DFT results

crystal, case, functional, remark, clamped static relative permittivity perpendicular to the c axis, "c-axis static dielectric constant, strain-clamped"
wurtzite AlN with O on 6.25% of the anion sites and compensating vacancies on 2.08% of the cation sites, "(0001) film at -1% biaxial strain, Al47N45O3 cell", LDA, not checked against measurements, 7.72, 9.37
wurtzite GaN co-doped with Zn (25% of cation sites) and W (8.33% of cation sites), "zero pressure, one Ga32Zn12W4N48 SQS", HSE06, not checked against measurements, 11.67, 12.87
wurtzite AlN with Ca on 6.25% of the cation sites and compensating vacancies on 2.08% of the N sites, "stress-free, one quasi-random Al45Ca3N47 cell", HSE06, -, 8.23, 10.73
wurtzite AlN with Sc on 20.8% of the cation sites, "stress-free, one quasi-random Al38Sc10N48 cell", r2SCAN, -, 8.87, 11.37
wurtzite AlN with Mg on 12.5% of the cation sites and Ge on 12.5% of the cation sites, "stress-free, one quasi-random Al36Mg6Ge6N48 cell", HSE06, -, 8.09, 9.40
wurtzite AlN co-doped with Mg (25% of cation sites) and Ge (25% of cation sites), "zero pressure, one Al24Mg12Ge12N48 SQS", HSE06, -, 8.40, 9.53
wurtzite GaN with Mg on 16.7% of the cation sites and Ti on 16.7% of the cation sites, "stress-free, one quasi-random Ga32Mg8Ti8N48 cell", HSE06, not checked against measurements, 10.51, 12.21
wurtzite AlN co-doped with Zn (8.33% of cation sites) and Ti (8.33% of cation sites), "(0001) film, 0% biaxial strain, one Al40Zn4Ti4N48 SQS", r2SCAN, not checked against measurements, 8.78, 11.48
"w-Al0.75Sc0.25N:(Si,C) with Si substituting 8.33% of cations and C substituting 8.33% of anions", "zero pressure, one Al32Sc12Si4C4N44 SQS", PBEsol, -, 10.05, 13.84
"Mg-doped wurtzite ZnO with Mg on 50% of cation sites, filling adjacent (0001) planes one after another", "variable-cell relaxation to zero stress, Zn24Mg24O48 supercell", r2SCAN+rVV10, not checked against measurements, 6.90, 7.59
hexagonal wurtzite Al0.67Sc0.33N with 2.08% anion-site P doping, "zero pressure, one Al32Sc16PN47 SQS", r2SCAN, -, 9.68, 13.44
wurtzite GaN co-doped with Li (12.5% of cation sites) and Ta (12.5% of cation sites), "zero pressure, one Ga36Li6Ta6N48 SQS", LDA, "not checked against measurements; the gap is narrow, which makes responses unsure", 12.15, 22.35
wurtzite AlN co-doped with Zn (4.17% of cation sites) and Si (4.17% of cation sites), "zero pressure, one Al44Zn2Si2N48 SQS", r2SCAN, -, 7.93, 9.31
wurtzite Al0.75Sc0.25N with 8.33% Ga on the cation sublattice, "(0001) film, +1% biaxial strain, one Al32Sc12Ga4N48 SQS", r2SCAN+rVV10, not checked against measurements, 9.35, 12.60
wurtzite AlN with Ga on 16.7% of the cation sites, "stress-free, one quasi-random Al40Ga8N48 cell", r2SCAN+rVV10, -, 8.03, 9.31
wurtzite AlN co-doped with Zn (4.17% of cation sites) and Ti (4.17% of cation sites), "zero pressure, one Al44Zn2Ti2N48 SQS", r2SCAN, -, 8.23, 9.94
wurtzite Al0.75Sc0.25N with 16.7% Ga on the cation sublattice, "(0001) film, -3% biaxial strain, one Al28Sc12Ga8N48 SQS", r2SCAN, not checked against measurements, 9.06, 10.75
wurtzite GaN co-doped with Mg (8.33% of cation sites) and Zr (8.33% of cation sites), "(0001) film, +2% biaxial strain, one Ga40Mg4Zr4N48 SQS", LDA, not checked against measurements, 10.99, 13.38
wurtzite AlN co-doped with Mg (4.17% of cation sites) and Hf (4.17% of cation sites), "zero pressure, one Al44Mg2Hf2N48 SQS", HSE06, -, 7.97, 9.77
wurtzite Al0.67Sc0.33N with 16.7% Lu on the cation sublattice, "zero pressure, one Al24Sc16Lu8N48 SQS", r2SCAN, -, 10.15, 15.21
"w-Al0.75Sc0.25N:(Mg,O) with Mg substituting 4.17% of cations and O substituting 4.17% of anions", "zero pressure, one Al34Sc12Mg2N46O2 SQS", HSE06, -, 8.87, 12.07
wurtzite GaN co-doped with Be (8.33% of cation sites) and Si (8.33% of cation sites), "zero pressure, one Ga40Be4Si4N48 SQS", PBEsol, not checked against measurements, 10.22, 11.53
wurtzite Al0.75Sc0.25N with 16.7% Y on the cation sublattice, "(0001) film, -3% biaxial strain, one Al28Sc12Y8N48 SQS", r2SCAN, not checked against measurements, 10.19, 12.69
wurtzite AlN with Ca on 16.7% of the cation sites and Si on 16.7% of the cation sites, "(0001) film at +2% biaxial strain, one quasi-random Al32Ca8Si8N48 cell", r2SCAN, not checked against measurements, 9.79, 10.87
"w-Al0.67Sc0.33N:(Ca,O) with Ca substituting 4.17% of cations and O substituting 4.17% of anions", "zero pressure, one Al30Sc16Ca2N46O2 SQS", LDA, -, 9.95, 15.47
wurtzite Al0.75Sc0.25N with 8.33% In on the cation sublattice, "zero pressure, one Al32Sc12In4N48 SQS", LDA, -, 9.70, 12.60
wurtzite AlN with 16.7% Y on the cation sublattice, "(0001) film, -3% biaxial strain, one Al40Y8N48 SQS", PBEsol, not checked against measurements, 9.51, 11.19
wurtzite GaN with 8.33% Nd on the cation sublattice, "zero pressure, one Ga44Nd4N48 SQS", r2SCAN, not checked against measurements, 10.65, 12.02
wurtzite AlN with a La cation site fraction of 8.33% and every dopant column along c fully occupied, "variable-cell relaxation to zero stress, Al44La4N48 supercell", r2SCAN, -, 9.60, 10.33
wurtzite Al0.67Sc0.33N with Si on 8.33% of the cation sites and C on 8.33% of the anion sites, "stress-free, one quasi-random Al28Sc16Si4C4N44 cell", r2SCAN+rVV10, -, 9.94, 14.56
wurtzite AlN with 33.3% Ga on the cation sublattice, "zero pressure, one Al32Ga16N48 SQS", r2SCAN+rVV10, -, 8.32, 9.51
wurtzite Al0.75Sc0.25N with Si on 6.25% of the cation sites and compensating vacancies on 2.08% of the cation sites, "(0001) film at -1% biaxial strain, one quasi-random Al32Sc12Si3N48 cell", r2SCAN+rVV10, not checked against measurements, 9.15, 11.85